Computed values

Compound & Symmetry & Theory & Cohesive energy E$_{coh}$ from diffusion quantum Monte Carlo [eV atom⁻¹] & experiment \\
\hline
tetragonal strontium iodide (SrI$_{2}$) & P4$_{2}$/mnm & diffusion Monte Carlo on cohesion (with LDA's fixed nodes) & 3.46 & SrI2 (Pbca): cohesive energy 224.2 kcal/mol \\
wurtzite AlN & P63mc & diffusion Monte Carlo on cohesion (with LDA's fixed nodes) & 5.81 & cohesive energy 5.76 eV per atom (heats of formation) \\
NaBa2BrO6 & Fm-3m & diffusion Monte Carlo on cohesion (with LDA's fixed nodes) & 3.65 & - \\
monoclinic strontium carbide (Sr$_{2}$C$_{3}$) & C2/m & diffusion Monte Carlo on cohesion (with LDA's fixed nodes) & 5.33 & - \\
triclinic C$_{8}$HS & P1 & diffusion Monte Carlo on cohesion (with LDA's fixed nodes) & 6.63 & - \\
orthorhombic SbSO$_{4}$F$_{3}$ & P2$_{1}$2$_{1}$2$_{1}$ & diffusion Monte Carlo on cohesion (with LDA's fixed nodes) & 3.92 & - \\
orthorhombic SiNF & Pca2$_{1}$ & diffusion Monte Carlo on cohesion (with LDA's fixed nodes) & 5.73 & - \\
tetragonal rubidium lithium carbide (RbLiC$_{2}$) & P4/nmm & diffusion Monte Carlo on cohesion (with LDA's fixed nodes) & 4.38 & - \\
monoclinic ZrO$_{2}$ & - & diffusion Monte Carlo on cohesion (with LDA's fixed nodes) & 7.67 & cohesive energy 7.59 eV per atom (atomization enthalpy at 298 K, from measured heats, thermochemical cycle) \\
trigonal Si$_{2}$O$_{3}$F$_{2}$ & P321 & diffusion Monte Carlo on cohesion (with LDA's fixed nodes) & 6.01 & - \\
SrCl2 & P42/mnm & diffusion Monte Carlo on cohesion (with LDA's fixed nodes) & 4.28 & SrCl2 (Fm-3m): cohesive energy 4.23 eV per atom (heats of formation) \\
orthorhombic Cl$_{2}$O$_{5}$F$_{2}$ & P2$_{1}$2$_{1}$2$_{1}$ & diffusion Monte Carlo on cohesion (with LDA's fixed nodes) & 1.99 & - \\